Computed values

We ran SevenNet-0 (machine-learned potential) on SrAg5In (I-4m2) and found that its stiffness matrix element C44 is 15.46 GPa, its VRH Poisson's ratio is 0.377, its longitudinal sound speed in the polycrystalline material is 3.207 km/s, its transverse sound velocity v<sub>t</sub> of the polycrystalline aggregate is 1.423 km/s and its Debye temperature derived from elastic moduli is 170.8 K.